DFT results

Compound, Symmetry, System, lab value, Method, Result
AgCuF3, I4/mcm, -, -, r²SCAN, largest atomic moment 0.77 μB; magnetisation 0.19 T; size of the spin polarisation at Fermi level 100 %; lead of parallel spins over the best other order 29 meV per magnetic atom
SCl4, I-43m, -, -, PBE+D3, density 2.20 g/cm³
TaBeB, Pnma, -, -, GGA-PBE, energy of formation -0.51 eV/atom
Ra2PdTeO6, Fm-3m, -, -, r²SCAN, net moment 0.00 μB/atom
Mg5Be2B13, R-3m, -, -, GGA-PBE, bulk modulus 153 GPa
CrNi4Cu2Sb, I4/mmm, -, -, GGA-PBE, energy of formation 0.04 eV/atom
Y3Mg3Co4, Cmmm, -, -, r²SCAN, net moment 0.64 μB/atom
TlBa3InO5Cl2, I4mm, -, -, r²SCAN, density 6.24 g/cm³; energy above competing phases 12 meV/atom; cohesive energy 4.57 eV/atom
AuIrF8, P2/m, -, -, GGA-PBE, largest atomic moment 0.83 μB; magnetisation 0.14 T; size of the spin polarisation at Fermi level 69 %; lead of parallel spins over the best other order 0.0 meV per magnetic atom
NaLa3I4, P63mc, -, -, r2SCAN+rVV10, volume 33.3 Å³/atom
Ba2TaMoO6, Fm-3m, element: Mo, -, PBEsol+U+V, mean U by linear response 4.70 eV; mean V to the ligands by linear response 1.24 eV
Cs2Zn2W3O12, R3, -, -, r²SCAN, net moment 0.00 μB/atom
zinc-blende LiBr, -, -, -, GGA-PBE, net moment 0.00 μB/atom
Ba2LaTaO6, Fm-3m, -, -, HSE, calculated least direct gap 4.99 eV; density 7.01 g/cm³; energy above competing phases 25 meV/atom
TlLu2AsSe2, R-3m, -, -, HSE, calculated band gap 0.28 eV
alpha-CdSO4, Pmn21, -, -, HSE, calculated least direct gap 5.57 eV
Ca4MnTe5, R-3m, -, -, r²SCAN, largest atomic moment 4.55 μB; magnetisation 0.00 T; lead of parallel spins over the best other order -19 meV per magnetic atom
marcasite-type RuN2, -, -, -, GGA-PBE, shear modulus 170 GPa; Young's modulus 426 GPa
TlMo3S3, P63/m, -, -, r²SCAN, energy above competing phases -29 meV/atom
Cs3Au3Sb2, R-3m, -, -, GGA-PBE, calculated least direct gap 1.32 eV
CsH, Pm-3m, -, "CsH (Fm-3m): cohesive energy 82.7 kcal/mol, or 1.79 eV per atom (298 K); CsH (rock salt, Fm-3m): density 3.41 g/cm³ (X-ray density)", r2SCAN+rVV10, density 4.17 g/cm³; energy above competing phases -73 meV/atom; cohesive energy 1.86 eV/atom
YOs4B4, P42/nmc, -, -, r²SCAN, density 13.89 g/cm³; energy above competing phases 112 meV/atom; cohesive energy 7.13 eV/atom; states at Fermi level 0.45 per eV per atom
Mg5Co2O7, C2/m, -, -, r2SCAN+U, energy of formation -2.53 eV/atom
RbTaF6, R-3, -, -, r²SCAN, density 4.86 g/cm³; energy above competing phases -58 meV/atom; cohesive energy 5.27 eV/atom
RbCaCrF5, Pmmm, -, -, r2SCAN+U+rVV10, volume 19.2 Å³/atom
Cs3Au2Cl, P-3m1, -, -, r²SCAN, volume 38.0 Å³/atom
SiH3F3·H2O, P21, -, -, r2SCAN+D4, energy of formation -1.48 eV/atom
kamiokite (Fe2Mo3O8), -, -, -, the learned potential PET-OMATPES (at r2SCAN+U's structures), height above the mixture of other formulas by a learned potential -128 meV per atom; pressure by a learned potential at DFT's cell -2.9 GPa
SrPtGe3, I4mm, -, -, the RPA on formation and cohesion (on PBEsol's orbitals), formation energy by the RPA -0.61 eV per atom
RhVO4H, P2/m, "double counting: following, kelvin: 600", -, "PBEsol+DMFT at 600 K, paramagnetic", "paramagnet's gap by DMFT 0.0 eV; mass enhancement by DMFT 3.0; electronic heat capacity coefficient γ by DMFT, per formula unit 43.2 mJ/(mol K²); paramagnet's largest lasting local moment along one axis by DMFT 0.9 μB; largest instantaneous local moment along one axis by DMFT 1.56 μB"
NaRuO3, Cmcm, -, -, r²SCAN, net moment 0.00 μB/atom
Ce2FeAl6, Fm-3m, -, -, r²SCAN, volume 19.3 Å³/atom